Computed values

* otherwise H-covered Si(001)-2×1 with rebonded SB steps, reaction AsH2C(CH3)3(g) → AsHC(CH3)3* + H* (dissociative adsorption) at the two atoms of the upper terrace's last dimer (bare Si and bare Si), 4.73 nm² cell: r2SCAN+rVV10 d_As-Si (new bond, final state) 2.38 Å, d_H-Si (new bond, final state) 1.49 Å
* clean Si(001)-(2×1) surface with a nearby Sn atom in the nearest equivalent top site without a bond to the reaction site, reaction AsH3(g) → AsH2* + H* (dissociative adsorption) at the two atoms of one dimer (bare Si and bare Si), 2.36 nm² cell: r2SCAN+rVV10 d_As-Si (new bond, final state) 2.38 Å, d_H-Si (new bond, final state) 1.49 Å
* pristine Si0.5Ge0.5(100) with tilted dimers in a p(2×2) arrangement, reaction AsH3 → AsH2* + H*, 1.22 nm² cell: r2SCAN+rVV10 (remark: one random arrangement of the alloy) r(As–Si) for the bond formed, product structure 2.39 Å, r(H–Ge) for the bond formed, product structure 1.53 Å